crystal, system, theory, remark, "IR int. loss (normalized per cell, height-matched single line) [km/mol]"
amorphous InGaZnO4 with 6.9 OH per nm², "loss peak (mostly the antisymmetric deformation of CH3 bonded to Sn; the higher in wavenumber of 2 such) in the infrared difference spectrum (after less before, reacting groups only, field normal to the surface, 20 cm-1 line width) of the step O-SnMe3* + H2O → O-SnMe2(OH)* + CH4 (earlier: SnMe4 binds at O-H and loses Me as CH4), 1.2 nm² cell", r²SCAN+rVV10, "not checked against measurements; one small patch, and a learned potential made the glass; the product may have lower forms", 1.7
OH-terminated amorphous SiO2 (4.1 OH nm⁻²), "loss peak (mostly the O-H stretch of hydrogen-bonded OH bonded to Mo and Si) in the infrared difference spectrum (after less before, reacting groups only, field normal to the surface, 20 cm-1 line width) of the step O-H* + O-MoOCl3* → (O)2MoOCl2* + HCl (earlier: MoOCl4 binds at O-H and loses Cl as HCl), simulation cell of 1.5 nm²", r²SCAN+rVV10, "not checked against measurements; one small patch, and a learned potential made the glass; the product may have lower forms", 110